We ran binary-encounter-Bethe (BEB) theory on Hartree-Fock orbitals with an ωB97M-V threshold on gaseous IrI(CO)2 (name: dicarbonyliodoiridium) (remark: not checked against measurements; Hartree-Fock's electronic state may differ from DFT's) and found that its total electron ionization cross section at 10 eV is 0.167 Å², its total electron ionization cross section at 12 eV is 1.08 Å², its total electron ionization cross section at 15 eV is 3.07 Å², its total electron ionization cross section at 20 eV is 5.97 Å², its total electron ionization cross section at 30 eV is 10.4 Å² and its total electron ionization cross section at 50 eV is 14.0 Å².

When gaseous Sn(O)H (name: hydridooxotin) is calculated with binary-encounter-Bethe (BEB) theory on Hartree-Fock orbitals with an ωB97M-V threshold (remark: not checked against measurements; its ionization threshold is unsure), the total electron ionization cross section at 10 eV is 0.104 Å², the total electron ionization cross section at 12 eV is 0.570 Å², the total electron ionization cross section at 15 eV is 1.38 Å², the total electron ionization cross section at 20 eV is 2.71 Å², the total electron ionization cross section at 30 eV is 4.38 Å² and the total electron ionization cross section at 50 eV is 5.48 Å².